DFT results

## Zn-MOF-74 with Mn substituted at 2 of the six metal sites and N on the linker rings
r2SCAN-D4 results
binding of PH3: 68.8 kJ/mol
binding of CO2: 44.2 kJ/mol
largest sphere that fits: 11.1 Å
largest sphere that passes: 10 Å

## Zn-MOF-74 with Mn substituted at 2 of the six metal sites and F on the linker rings
PBE-D4 results
binding of PH3: 87.6 kJ/mol
density: 1.35 g/cm³
largest sphere that fits: 11.3 Å
largest sphere that passes: 10 Å

## Mg MOF-74 with Mg on 1 of six sites and N on its rings
r2SCAN-D4 results
binding of PH3: 61.2 kJ/mol
density: 0.951 g/cm³
largest sphere that fits: 11.4 Å
largest sphere that passes: 11 Å

## Mg-MOF-74 with Ni substituted at 1 of the six metal sites and F on the linker rings
r2SCAN-D4 results
binding of PH3: 95.1 kJ/mol
binding of CO2: 53.5 kJ/mol
largest sphere that fits: 11.1 Å
largest sphere that passes: 9.7 Å

## Zn MOF-74 with Cd on 3 of six sites and H on its rings
PBE-D4 results
binding of PH3: 78.3 kJ/mol
density: 1.33 g/cm³
largest sphere that fits: 11.9 Å
largest sphere that passes: 11 Å

## Cd-MOF-74 with Mg substituted at 3 of the six metal sites and Cl on the linker rings
The DFT code (rVV10) results
binding of PH3: 95.9 kJ/mol
density: 1.42 g/cm³
largest sphere that passes: 9.0 Å